According to SCAN+rVV10, trigonal Cd₃Be₃SeTe₅ (P3m1) has a directional harmonic mean hole mass ⟨1/mh*⟩⁻¹ of 0.356 m_0.